According to DFT-r2SCAN, MnAu₃Zn₄ in I4/mmm has a sizes of spin moments (with spin-orbit coupling, Mn) of 4.02 μB and a net spin moment (with spin-orbit coupling) of 4.14 μB per formula unit.